LaNiGe3 (space group I4mm) was studied in r2SCAN meta-GGA, where its mass density equals 7.34 g/cc, its energy relative to competing phases equals 12 meV per atom, its crystal binding energy relative to isolated atoms equals 4.68 eV per atom and its total DOS at the Fermi energy equals 0.22 per eV per atom. Within r²SCAN+rVV10, tetragonal Cs2PdBr4F2 (space group I4/mmm) is found to have an E_f of -1.5 eV per atom. hexagonal SrBeSi (space group P63/mmc) was studied in r2SCAN meta-GGA, where its total magnetic moment per atom equals 0.0 μB/atom. Within r2SCAN meta-GGA, PtGaSi (space group P4/nmm) is found to have an E_f of -0.6 eV per atom. orthorhombic indium orthovanadate was studied in HSE06 hybrid DFT, where its calculated direct band gap equals 4.70 eV. Within r2SCAN meta-GGA, LaFe2Si2 (space group I4/mmm) is found to have a mass density of 5.94 g/cc, an energy relative to competing phases of 26 meV per atom, a crystal binding energy relative to isolated atoms of 5.00 eV per atom and a total DOS at the Fermi energy of 0.53 per eV per atom. trigonal SrHgP2S6 (space group P312) was studied in HSE06 hybrid DFT, where its calculated direct band gap equals 2.65 eV. AuCu3-type MgPd3 was studied in BEEF-vdW, where its cell volume per atom equals 16 A^3/atom. YbCuC (space group C2/m) was studied in r²SCAN+rVV10, where its cell volume per atom equals 15 A^3/atom. tetragonal Sc2MgZrAs4 (space group I4/mmm) was studied in BEEF-vdW, where its E_f equals -1.0 eV per atom. monoclinic MoS3Cl (space group C2) was studied in r²SCAN+D4, where its total magnetic moment per atom equals 0.0 μB/atom. The (010) surface of NaGaCl2 (space group Cmcm) was studied in r²SCAN+rVV10, where its specific surface energy equals 0.2 J/m². Pd8SbP (space group P-4) was studied in r2SCAN meta-GGA, where its total magnetic moment per atom equals 0.0 μB/atom. cubic BaSrPt (space group F-43m) was studied in r2SCAN meta-GGA, where its cell volume per atom equals 36 A^3/atom. Within r²SCAN with independent particles and HSE06's gap, at long wavelengths, orthorhombic BeSiAs2 (space group Pmc21) (gap: HSE06, wavelength: 589, thickness: 500) is found to have a static refractive index in the independent-particle approximation of 3.05 and an IPA birefringence Δn(0) in the static limit of 0.083. Within HSE06 with charge correction, and PBE+U band edges corrected to HSE06, an impurity atom of zinc in the Al14Ga22N36 lattice is found to have an EPL of 3.09 eV.